| crystal | symmetry | system | theory | E_vac − E_CBM [eV] |
|---|---|---|---|---|
| (001)-oriented F4 K2 O1 Te1 surface | Cmcm | outermost layer 2 F, subsurface K2TeO, from the bulk band edges | r²SCAN | 1.74 |
| (110)-oriented As1 Ca4 O1 Sb1 surface | I4mm | outermost layer a half layer of Ca, subsurface Ca2SbAsO, from the bulk band edges | HSE06 | 0.96 |
| (010)-oriented La1 O11 Sr2 Ta3 surface | Immm | outermost layer a half layer of O, subsurface a half layer of O and Sr2LaTa3O3, from the bulk band edges | r²SCAN | 3.81 |
| (001)-oriented Ba1 La2 Te4 surface | Cmcm | outermost layer BaTe, subsurface Te, from the bulk band edges | r2SCAN+rVV10 | 4.05 |
| BaY2CuO5 | Pnma | (001) surface, ending in Ba over O, from the bulk band edges | r²SCAN | 2.26 |
| (01-1)-oriented Cu3 Fe4 O24 V6 surface | P1 | outermost layer O, subsurface a half layer of Cu2O2 and VO2, from the bulk band edges | HSE06 | 4.71 |
| (11-20)-oriented Ag3 N1 O3 Se1 surface | R3c | outermost layer Ag, subsurface O, from the bulk band edges | HSE06 | 4.18 |
| half-Heusler VRuSb | F-43m | (111) surface, ending in V over Ru, from the bulk band edges | r²SCAN | 3.63 |